α-cristobalite SiO₂(101) with a single-silanol surface concentration of 4.9 × 10¹⁴ cm⁻², reaction O-WF5* + H2Se → O-WF4(SeH)* + HF (co-reactant's ligand exchange; following O-H* + WF6 → O-WF5* + HF; the grafted W is bonded to one O of the surface), 1.63 nm² supercell by transition-state theory on HSE06-D3(BJ)//r²SCAN+rVV10 (remark: r2SCAN+rVV10 missed its lab check on barriers; a higher saddle may lie on the way) => base-10 logarithm of the forward reaction rate (s⁻¹ per vacant site) for the gaseous reactant at 1 Torr and 100 °C -8.0, base-10 logarithm of the forward reaction rate (s⁻¹ per vacant site) for the gaseous reactant at 1 Torr and 200 °C -6.3, base-10 logarithm of the forward reaction rate (s⁻¹ per vacant site) for the gaseous reactant at 1 Torr and 300 °C -5.3, base-10 logarithm of the forward reaction rate (s⁻¹ per vacant site) for the gaseous reactant at 1 Torr and 400 °C -4.5, common logarithm of the rate coefficient in s⁻¹ for reaction from the adsorbed state at T = 100 °C -3.6, common logarithm of the rate coefficient in s⁻¹ for reaction from the adsorbed state at T = 200 °C -0.9
β-Si3N4(0001) with 6.0 NH2 and 6.0 NH per nm², reaction N-SiH2Cl* + H → N-SiH2* + HCl (ligand's removal by a hydrogen atom; following N-H* + SiH2Cl2 → N-SiH2Cl* + HCl; the grafted Si is bonded to one NH of the surface), 1.50 nm² cell by transition-state theory on rev-vdW-DF2//r²SCAN+rVV10 (remark: not checked against measurements; a lower path may exist) => log₁₀ of the rate of crossing the barrier from the gas, per free site, in s⁻¹, at p = 1 Torr and T = 100 °C 0.3, log₁₀ of the rate of crossing the barrier from the gas, per free site, in s⁻¹, at p = 1 Torr and T = 200 °C 1.4, log₁₀ of the rate of crossing the barrier from the gas, per free site, in s⁻¹, at p = 1 Torr and T = 300 °C 2.1, log₁₀ of the rate of crossing the barrier from the gas, per free site, in s⁻¹, at p = 1 Torr and T = 400 °C 2.6, log10 of the rate coefficient in s⁻¹ for crossing the barrier out of the adsorbed state at 100 °C 5.7, log10 of the rate coefficient in s⁻¹ for crossing the barrier out of the adsorbed state at 200 °C 7.2
unpassivated, adsorbate-free Ge(001) surface, 2×1, reaction Si2Cl6(g) → Si2Cl5* + Cl* (dissociative adsorption; the two halves go to facing atoms of two dimer rows) at whichever two nearby dimer atoms give the lowest path (bare Ge and bare Ge), 2.56 nm² surface cell by transition-state theory on rev-vdW-DF2//r²SCAN+rVV10 (remark: r2SCAN+rVV10 missed its lab check on barriers) => log₁₀ of the rate of crossing the barrier from the gas, per free site, in s⁻¹, at p = 1 Torr and T = 300 °C 2.7, log₁₀ of the rate of crossing the barrier from the gas, per free site, in s⁻¹, at p = 1 Torr and T = 400 °C 2.3, log₁₀ of the rate of crossing the barrier from the gas, per free site, in s⁻¹, at p = 1 Torr and T = 500 °C 2.1, log₁₀ of the first-order rate constant for crossing the barrier from the start of the path, in s⁻¹, at 300 °C 11.1, log₁₀ of the first-order rate constant for crossing the barrier from the start of the path, in s⁻¹, at 400 °C 11.3, log₁₀ of the first-order rate constant for crossing the barrier from the start of the path, in s⁻¹, at 500 °C 11.4
silicon (100) surface in the 2×1 reconstruction with one hydrogen atom at each end of every dimer, etch step (*Si)2(*SiH)Si• + CHF3(g) → (*Si)2(*SiH)SiF + CHF2(g) (the dangling bond taking F from CHF3), 1.18 nm² surface cell by transition-state theory on HSE06-D3(BJ)//r²SCAN+rVV10 with a ωB97M-V cluster correction (remark: r2SCAN+rVV10 missed its lab check on barriers; semilocal DFT tends to lower or remove radicals' barriers) => base-10 logarithm of the reaction rate in s⁻¹ per unoccupied site, starting from the gaseous reactant at 1 Torr and 25 °C -20.3, base-10 logarithm of the reaction rate in s⁻¹ per unoccupied site, starting from the gaseous reactant at 1 Torr and 250 °C -10.3, base-10 logarithm of the reaction rate in s⁻¹ per unoccupied site, starting from the gaseous reactant at 1 Torr and 600 °C -4.7, common logarithm of the rate coefficient in s⁻¹ for crossing the barrier from the adsorbed state at 25 °C -11.8, common logarithm of the rate coefficient in s⁻¹ for crossing the barrier from the adsorbed state at 250 °C -1.1